DFT (PBEsol) run on MgPb4SnS6 (P2/m), (110) surface, 3.6 Å film finished: valence band maximum below the vacuum level = 3.9 eV
DFT (LDA) run on delta-gallium(II) selenide (P6_3mc), nanosheet, 1 monolayer finished: valence band maximum below the vacuum level = 6.0 eV [observed: GaSe (phase not stated): ionisation energy 5.4 eV]
vdW-DF2 run on GaInN2(11-20) (P3m1), t_film = 6.7 Å finished: valence band maximum below the vacuum level = 5.8 eV
DFT (PBE) run on PtSi2Ti(100) (Pmn2_1), t_film = 3.6 Å finished: valence band maximum below the vacuum level = 3.9 eV
DFT (r2SCAN) run on Cd2Hg3S3Te3Zn(010) (Cm), t_film = 6.5 Å finished: valence band maximum below the vacuum level = 5.6 eV
DFT (PBE) run on AsTl, slab model of the (110) surface, thickness ≈ 9 Å, P substituted for the outermost As finished: valence band maximum below the vacuum level = 4.9 eV
hybrid DFT (HSE06) run on β-Si3N4 (P63/m), (0001) surface, 4.4 Å film finished: valence band maximum below the vacuum level = 6.6 eV
DFT (PBEsol) run on rock-salt AgCl (Fm-3m), (001) surface, 13.6 Å film finished: valence band maximum below the vacuum level = 5.3 eV [observed: AgCl (Fm-3m): ionisation energy 7.55 eV (UPS)]
DFT (PBE) run on Li2N2Sn(10-11) (P-3m1), t_film = 7.6 Å finished: valence band maximum below the vacuum level = 3.9 eV
DFT (PBE) run on HfO4Sn(100) (P2_1/m), t_film = 11.3 Å finished: valence band maximum below the vacuum level = 6.9 eV
DFT (PBEsol) run on In6S5Te, nanosheet (remark: doubtful) finished: valence band maximum below the vacuum level = 6.3 eV
rSCAN run on Ga3SSeTe, nanosheet finished: valence band maximum below the vacuum level = 6.0 eV
DFT (PBE) run on tetragonal zinc diphosphide(001), t_film = 13.8 Å finished: valence band maximum below the vacuum level = 5.0 eV
DFT (PBEsol) run on PbSe2Sn(11-20) (R-3m), t_film = 8.5 Å finished: valence band maximum below the vacuum level = 4.6 eV
DFT (PBEsol) run on Cd3MgO4(010) (Amm2), t_film = 13.0 Å finished: valence band maximum below the vacuum level = 5.6 eV
SCAN run on BrClN2Zr2 (R3m), nanosheet, number of layers: 2 (remark: doubtful) finished: valence band maximum below the vacuum level = 6.4 eV